GGA-PBEsol gives a sheet of Ti2WSSe5 (remark: doubtful: it includes the strain energy of another functional's geometry) a mixing enthalpy ΔH_mix with respect to Ti3SSe5 and W3SSe5 in the same 2D structure of 37.99 meV atom⁻¹.